Ca$_{2}$ZnGa$_{6}$ in C2/m was studied in DFT-r2SCAN, where its ε′(633 nm) equals -12 and its ε″(633 nm) equals 29.

Sr$_{2}$Ir$_{4}$AlGe$_{3}$ in P$\bar{4}$m2 was studied in DFT-r2SCAN, where its ε′(633 nm) equals -2.1 and its ε″(633 nm) equals 16.

Mg4Au5Al in P4/mmm was studied in DFT-r2SCAN, where its ε′(633 nm) equals -32 and its ε″(633 nm) equals 16.

Within DFT-r2SCAN, HfCu2Au8 in C2/m is found to have an ε′(633 nm) of -10 and an ε″(633 nm) of 22.